Simulation summary

Task: estimate the PET-OMAD-S+D3(BJ) (machine-learned potential) result for Ga$_{3}$InSeS$_{3}$ (space group No. 156) (-3% uniaxial strain along [0001]).
Answer: volume 21.5 Å³/atom

Q: What does PET-OMat-S (machine-learned potential) give for Sc2AlN3 (space group P-3m1)?
A: The volume is 10.5 Å³/atom.